Calculated properties

We ran optB88-vdW//r²SCAN+rVV10 on the reaction O-H* + Ru(EtCp)2 → O-Ru(EtCp)* + EtCpH (Ru(EtCp)2 = bis(ethylcyclopentadienyl)ruthenium) at a full inhibitor layer of CF3COOH (bound by CF3COOH + OH* → C2O2F3* + H2O; 3.4 per nm²) on amorphous SiO2 with 4.1 OH per nm² (1.45 nm² cell) (remark: not checked against measurements; a higher saddle may lie on the way; crowded by its periodic images; from a constrained structure, not a true saddle; one patch of a glass that a learned potential made; the slab has a lower form) and found that its ΔE‡ (from the adsorbed state) is 3.40 eV.